Calculations on Mo2S3Se in P21/m with PET-MAD-S 1.6+D3(BJ) (machine-learned potential) yield a total-energy difference E − E(ordered Pmm2) of 0.721 meV atom⁻¹.
With DFT-PBE, we obtain for AlGaPSb in Pm (remark: doubtful: it includes the strain energy of another functional's geometry) a total-energy difference E − E(ordered Pmm2) of -0.506 meV atom⁻¹.
With DFT-PBE, we obtain for BaSrTi2O6 (BST50) in Amm2 a total-energy difference E − E(ordered Pmm2) of 3.029 meV atom⁻¹.
Calculations on AsGaPTl in I-4m2 with DFT-PBEsol yield a total-energy difference E − E(ordered Pmm2) of 1.016 meV atom⁻¹.
Calculations on CdSeTeZn in I-4m2 with SevenNet-0 (machine-learned potential) yield a total-energy difference E − E(ordered Pmm2) of 3.689 meV atom⁻¹.
Calculations on double perovskite Ba2O6ScTa in Fm-3m (P4/mmm ordered phase, 100% dissimilar pairs) with DFT-HSE06 (remark: doubtful: it includes the strain energy of another functional's geometry) yield a total-energy difference E − E(ordered Pmm2) of -65.00 meV atom⁻¹.
Calculations on AlNbO6Pb2 in Amm2 (Amm2 ordered phase, 67% dissimilar pairs) with DFT-HSE06 (remark: doubtful: it includes the strain energy of another functional's geometry) yield a total-energy difference E − E(ordered Pmm2) of 25.92 meV atom⁻¹.
Calculations on ordered Sc0.5In0.5N in Pmmm with DFT-PBEsol yield a total-energy difference E − E(ordered Pmm2) of -18.86 meV atom⁻¹.
With DFT-HSE06, we obtain for ordered WS1.5Se0.5 in P21/m (remark: doubtful: it includes the strain energy of another functional's geometry) a total-energy difference E − E(ordered Pmm2) of -1.239 meV atom⁻¹.
Calculations on ordered Hf0.75Zr0.25O2 in Amm2 with DFT-PBE yield a total-energy difference E − E(ordered Pmm2) of -0.013 meV atom⁻¹.
Calculations on HfO6Pb2Sn in Amm2 with DFT-r2SCAN (remark: doubtful: it includes the strain energy of another functional's geometry) yield a total-energy difference E − E(ordered Pmm2) of -6.912 meV atom⁻¹.
With DFT-PBE, we obtain for Al3AsIn3P3Sb2 in Aem2 a total-energy difference E − E(ordered Pmm2) of -9.942 meV atom⁻¹.
With Stillinger-Weber (force field), we obtain for CdHgSeTe in P2221 a total-energy difference E − E(ordered Pmm2) of 0.113 meV atom⁻¹.
With DFT (LDA), we obtain for AlBiGaP in Pm (remark: doubtful: it includes the strain energy of another functional's geometry) a total-energy difference E − E(ordered Pmm2) of 18.81 meV atom⁻¹.
With MACE-MPA-0 (machine-learned potential), we obtain for NbS8W3 in P63/mmc (remark: doubtful: it includes the strain energy of another functional's geometry) a total-energy difference E − E(ordered Pmm2) of 8.485 meV atom⁻¹.
With PET-OMat-S (machine-learned potential), we obtain for AlAs2Ga3P2 in Fmm2 a total-energy difference E − E(ordered Pmm2) of 0.424 meV atom⁻¹.
With HSE03, we obtain for AlAs3GaIn2Sb in Amm2 (Amm2 ordered phase, 100% dissimilar pairs) (remark: doubtful: it includes the strain energy of another functional's geometry) a total-energy difference E − E(ordered Pmm2) of 8.730 meV atom⁻¹.
Calculations on ordered InP0.25As0.75 in Amm2 with DFT-HSE06 (remark: doubtful: it includes the strain energy of another functional's geometry) yield a total-energy difference E − E(ordered Pmm2) of 1.453 meV atom⁻¹.
Calculations on O6Pb2SnZr in Fmm2 with DFT-r2SCAN yield a total-energy difference E − E(ordered Pmm2) of -13.60 meV atom⁻¹.
With DFT-PBE, we obtain for Hg2MgSe4Zn in C2 (remark: doubtful: it includes the strain energy of another functional's geometry) a total-energy difference E − E(ordered Pmm2) of 0.072 meV atom⁻¹.
Calculations on Nb4CN3 in C2/m (C2/m order) with DFT-PBEsol (remark: doubtful: it includes the strain energy of another functional's geometry) yield a total-energy difference E − E(ordered Pmm2) of -2.837 meV atom⁻¹.
With GFN1-xTB (tight binding), we obtain for W3MoSe8 in Cmcm a total-energy difference E − E(ordered Pmm2) of 2.179 meV atom⁻¹.
With DFT-r2SCAN, we obtain for AlAsGa3P2Sb in Amm2 a total-energy difference E − E(ordered Pmm2) of -9.841 meV atom⁻¹.
Calculations on HfZrCN in Cm with MACE-MPA-0 (machine-learned potential) yield a total-energy difference E − E(ordered Pmm2) of 22.74 meV atom⁻¹.
With PET-OMAD-S (machine-learned potential), we obtain for GaInN4Sc2 in Pmmm a total-energy difference E − E(ordered Pmm2) of 13.72 meV atom⁻¹.
Calculations on ordered W0.5Mo0.5O3 in Cmcm (Cmcm ordered phase, 100% dissimilar pairs) with DFT-PBEsol (remark: doubtful: it includes the strain energy of another functional's geometry) yield a total-energy difference E − E(ordered Pmm2) of 2.741 meV atom⁻¹.
Calculations on AsGaInSb in Pm with SCAN (remark: doubtful: it includes the strain energy of another functional's geometry) yield a total-energy difference E − E(ordered Pmm2) of 2.968 meV atom⁻¹.
With DFT-PBE, we obtain for AlGa3P2Sb2 in Fmm2 a total-energy difference E − E(ordered Pmm2) of 0.437 meV atom⁻¹.
With DFT-PBEsol, we obtain for BaO6SrZr2 in Amm2 a total-energy difference E − E(ordered Pmm2) of -3.530 meV atom⁻¹.
Calculations on In4P2AsSb in I-42m with DFT-r2SCAN yield a total-energy difference E − E(ordered Pmm2) of -0.766 meV atom⁻¹.
With DFT-PBEsol, we obtain for Co2Ge2NiPtSi2 in I4mm a total-energy difference E − E(ordered Pmm2) of 4.947 meV atom⁻¹.
Calculations on ordered Ga0.75Al0.25As in Amm2 with GFN1-xTB (tight binding) yield a total-energy difference E − E(ordered Pmm2) of 0.295 meV atom⁻¹.